Q: What does r2SCAN give for rhombohedral ordered AlP0.5Sb0.5(11-20) (R3m) (12.4 Å thin film)?
A: The mean distance to the nearest neighbour is 2.428 Å, the distance between the film's outermost nuclei is 11.39 Å and the shortest distance between two atoms is 2.317 Å.

Task: estimate the PBEsol result for trigonal Zn2CdMgS4(11-20) (P3m1) (9.8 Å thin film).
Answer: mean distance to the nearest neighbour 2.328 Å, distance between the film's outermost nuclei 8.445 Å and shortest distance between two atoms 2.236 Å

Q: What does PBE give for cubic PbMg2(111) (Fm-3m) (4.0 Å thin film)?
A: The mean distance to the nearest neighbour is 2.945 Å, the distance between the film's outermost nuclei is 1.647 Å and the shortest distance between two atoms is 2.945 Å.

Task: estimate the PBE+D3(BJ) result for an ultrathin sheet of trigonal ordered Hf0.75Ti0.25S2 (P-3m1) (3-layer-thick film).
Answer: mean distance to the nearest neighbour 2.481 Å, height between the outermost atoms 14.37 Å and mean spacing of the layers 5.708 Å

Task: estimate the PBE+D3(BJ) result for an ultrathin sheet of monoclinic SnZrS4 (P2/m) (2-layer-thick film).
Answer: mean distance to the nearest neighbour 2.557 Å, height between the outermost atoms 8.744 Å and mean spacing of the layers 5.790 Å

Q: What does PBEsol give for the (110) surface of B2 AuMg (Pm-3m) (4.6 Å film)?
A: The mean distance to the nearest neighbour is 2.770 Å, the distance between the film's outermost nuclei is 2.514 Å and the shortest distance between two atoms is 2.770 Å.

Q: What does r2SCAN give for rhombohedral ordered Hg0.5Mg0.5Te(11-20) (R3m) (4.6 Å thin film)?
A: The mean distance to the nearest neighbour is 2.737 Å, the distance between the film's outermost nuclei is 2.878 Å and the shortest distance between two atoms is 2.723 Å.

Q: What does PBE give for rhombohedral Ti2Hf2CN3(11-20) (R-3m) (7.8 Å thin film)?
A: The mean distance to the nearest neighbour is 2.104 Å, the distance between the film's outermost nuclei is 6.327 Å and the shortest distance between two atoms is 2.013 Å.

Task: estimate the PBEsol result for the (110) surface of thortveitite-type Mg2As2O7 (C2/m) (15.3 Å film).
Answer: mean distance to the nearest neighbour 1.762 Å, distance between the film's outermost nuclei 14.64 Å and shortest distance between two atoms 1.687 Å

Task: estimate the PBEsol result for monoclinic ordered Zr0.5Ti0.5O2(100) (C2/m) (12.2 Å thin film).
Answer: mean distance to the nearest neighbour 1.902 Å, distance between the film's outermost nuclei 10.44 Å and shortest distance between two atoms 1.725 Å

Task: estimate the r2SCAN result for cubic Mg3P2(111) (Pn-3m) (13.9 Å thin film).
Answer: mean distance to the nearest neighbour 2.543 Å, distance between the film's outermost nuclei 11.38 Å and shortest distance between two atoms 2.448 Å

Q: What does PBE give for tetragonal AlCu2Mo(110) (P4/mmm) (3.9 Å thin film)?
A: The mean distance to the nearest neighbour is 2.478 Å, the distance between the film's outermost nuclei is 2.541 Å and the shortest distance between two atoms is 2.474 Å.